Crystal	Case	Functional	Remark	Result
substitutionally Sb-doped Zn2SnO4 (P4122) (25% of Sn sites, 3.1×10²¹ cm⁻³)	periodic dopants in charge state q = 0, undoped lattice parameters from r2SCAN, w/o SOC	LAK on r2SCAN geometries	the same calculation in HSE06 missed its lab check	optical effective mass along the c axis (undoped host, rigid bands, same electron concentration) 0.566 m_0; optical effective mass normal to c of the undoped host at the same electron density in the rigid-band approximation 0.579 m_0
2H-MoS2 (space group P63/mmc) with Re replacing 3.12% of the Mo atoms (5.8×10²⁰ cm⁻³)	non-SOC calculation, bulk layered phase, ordered array of charge-neutral dopants, undoped lattice constants from r2SCAN+rVV10	r2SCAN on r2SCAN+rVV10 geometries	the same calculation in HSE06 missed its lab check	optical effective mass along the c axis (undoped host, rigid bands, same electron concentration) 0.884 m_0; optical effective mass normal to c of the undoped host at the same electron density in the rigid-band approximation 0.637 m_0
heavily bismuth-doped ZnO (P63mc, 2.78% of the zinc replaced, 1.2×10²¹ dopant atoms/cm³)	periodic dopants in charge state q = 0, undoped lattice parameters from r2SCAN, w/o SOC	HSE06 on r2SCAN geometries	this method missed its lab check	optical effective mass along the c axis (undoped host, rigid bands, same electron concentration) 0.435 m_0; optical effective mass normal to c of the undoped host at the same electron density in the rigid-band approximation 0.453 m_0
Cd-doped GaAlAs2 (P-4m2, 3.12% of Al sites substituted, 3.4×10²⁰ cm⁻³)	long-range-ordered alloy, regularly spaced neutral dopants, constrained to the pristine r2SCAN cell, no SO coupling	r²SCAN	the same calculation in HSE06 missed its lab check	optical (conductivity) effective mass of holes in the c direction (undoped host, RBA, same carrier density) 0.465 m_0; Drude optical mass transverse to c for the rigid valence bands of the undoped host with the same number of holes 0.469 m_0
Cd-substituted γ-InSe (R3m, 6.25% Cd on the In site, 1.1×10²¹ cm⁻³)	layered bulk, q = 0 dopants in a periodic supercell, site adjacent to 3 Se and 1 In on the −z side of its layer, cell fixed at the host r2SCAN+rVV10 lattice, dopant site 3m, spin-orbit coupling not included	HSE06 on r2SCAN+rVV10 geometries	this method missed its lab check; another form is close in energy, and other methods may prefer it	optical (conductivity) effective mass of holes in the c direction (undoped host, RBA, same carrier density) 0.317 m_0; Drude optical mass transverse to c for the rigid valence bands of the undoped host with the same number of holes 1.31 m_0
InAlP2:Cd (P-4m2, 12.5% of In sites, [Cd] = 1.4×10²¹ cm⁻³)	long-range-ordered alloy, regularly spaced neutral dopants, constrained to the pristine r2SCAN cell, no SO coupling	LAK on r2SCAN geometries	the same calculation in HSE06 missed its lab check	optical (conductivity) effective mass of holes in the c direction (undoped host, RBA, same carrier density) 0.758 m_0; Drude optical mass transverse to c for the rigid valence bands of the undoped host with the same number of holes 0.720 m_0
InAlP2 (P-4m2) with Sn on 12.5% of the In sites (1.4×10²¹ cm⁻³)	ordered alloy, periodic array of neutral dopants, at the undoped r2SCAN lattice, no spin-orbit coupling	r²SCAN	the same calculation in HSE06 missed its lab check	optical effective mass along the c axis (undoped host, rigid bands, same electron concentration) 0.370 m_0; optical effective mass normal to c of the undoped host at the same electron density in the rigid-band approximation 0.497 m_0
wurtzite CdS (P63mc) with Al on 1.39% of the Cd sites (2.8×10²⁰ cm⁻³)	periodic array of neutral dopants, at the undoped r2SCAN+rVV10 lattice, no spin-orbit coupling	TASK on r2SCAN geometries	the same calculation in HSE06 missed its lab check	optical effective mass along the c axis (undoped host, rigid bands, same electron concentration) 0.306 m_0; optical effective mass normal to c of the undoped host at the same electron density in the rigid-band approximation 0.346 m_0